Simulation summary

Crystal; Symmetry; Method; Result
Pd8Ga2Te; C2/m; r2SCAN; "mean Bader basin volume (Pd) 16.5 Å³; mean Bader basin volume (Ga) 11.1 Å³; mean Bader basin volume (Te) 19.4 Å³"
Rb2USe2Br2; I4/mmm; r²SCAN+rVV10; electron mass (in the ab plane) 2.5 m_e
Cs2TlSbO4; I-4; r²SCAN+rVV10; distance to the next valence band 1.14 eV
AgNbO(SeO3)2; Cmcm; r²SCAN+rVV10 shifted to the HSE06 gap; "refractive index at long wavelengths 2.13; electronic permittivity 4.53; refractive index at 589 nm 2.20; birefringence at long wavelengths 0.228; birefringence at 589 nm 0.257; Abbe number 19"
VW2Mo; Immm; r2SCAN; "interband ε2 (0.5 eV) 34; interband ε2 (0.75 eV) 32; interband ε2 (1 eV) 38; interband ε2 (1.25 eV) 38; interband ε2 (1.5 eV) 33; interband ε2 (2 eV) 25"
Sc2ZrGaC; P4/mmm; r2SCAN; "interband ε2 (3 eV) 23; interband ε2 (5 eV) 11"
La4GeAs2Te; P2/m; r²SCAN+rVV10; computed band gap with spin-orbit coupling 0.00 eV
Rb3Ce3PuS8; R-3m; r²SCAN+rVV10; "nearest neighbours (Pu–S) 2.77 Å; nearest neighbours (Ce–S) 2.83 Å; nearest neighbours (Rb–S) 3.34 Å"
Mg6Ir3Zn; C2/m; r2SCAN; "absorption of a small sphere in water (400 to 700 nm) 17 μm²/μm³; absorption of a small sphere in water (700 to 1350 nm) 5.8 μm²/μm³"
BaSrBiInO6; F-43m; r2SCAN; "gap slope with pressure 74.9 meV/GPa; computed gap slope with log volume -10.1 eV; computed least direct gap slope with log volume -10.1 eV; hydrostatic bulk modulus 135 GPa"
TlNdBr4; C2/c; r²SCAN+rVV10; energy of formation -1.69 eV/atom
Ca3AgGe3; C2/m; r2SCAN; "states at the Fermi level per eV per atom of its element (Ca 3d) 0.17; states at the Fermi level per eV per atom of its element (Ag 4d) 0.057; states at the Fermi level per eV per atom of its element (Ge 4s) 0.008; states at the Fermi level per eV per atom of its element (Ge 4p) 0.27"
TlSc(SeO4)2; C2/m; r2SCAN; "mean Bader charge (Tl) 0.89 e; mean Bader charge (Sc) 2.21 e; mean Bader charge (Se) 3.02 e; mean Bader charge (O) -1.14 e"
CaSc2SiN4; Cmcm; r²SCAN shifted to the HSE06 gap; "refractive index at long wavelengths 2.43; electronic permittivity 5.93; refractive index at 589 nm 2.56; birefringence at long wavelengths 0.116; birefringence at 589 nm 0.153; onset of direct absorption at 1 per μm 2.77 eV"
TaNbVRh; P4mm; r2SCAN; "reflectance (450 nm) 53 %; reflectance (550 nm) 63 %; reflectance (633 nm) 64 %; reflectance (650 nm) 64 %"
YSc(BO3)2; R-3; r²SCAN shifted to the HSE06 gap; "onset of direct absorption at 1 per μm 6.68 eV; computed onset above band gap 0.06 eV; onset of direct absorption at 10 per μm 7.09 eV; direct absorption at 589 nm 0.00 per μm; efficiency of an ideal solar cell 0.5 μm thick by direct absorption 0.0 %"